According to r2SCAN+rVV10, Sn5Ge3Te4 (Cm, monoclinic) has a ΔH_f of 0.03 eV atom⁻¹.

At the DFT (r2SCAN) level, V7Pt (I4/mmm) shows a ΔH_f of -0.27 eV atom⁻¹.

At the DFT (PBEsol) level, K2AlGaSe4 (C2) shows a ΔH_f of -1.00 eV atom⁻¹.

According to DFT (PBEsol), Ca4Pb6As6O24BrCl (P-3) has a ΔH_f of -1.78 eV atom⁻¹.

At the DFT (PBEsol) level, CaMg8Rh4 (I4/mmm) shows a ΔH_f of -0.33 eV atom⁻¹.

At the SevenNet-l3i5 (machine-learned potential) level, NiLaSiN (P4/nmm, tetragonal) shows a ΔH_f of -1.06 eV atom⁻¹.

According to DFT (PBEsol), Pt4Ru5 (I4/mmm, tetragonal) has a ΔH_f of -0.02 eV atom⁻¹.

According to PET-OMAD-S (machine-learned potential), Sr2Ba2LiB3N6 (Fmmm, orthorhombic) has a ΔH_f of -1.11 eV atom⁻¹.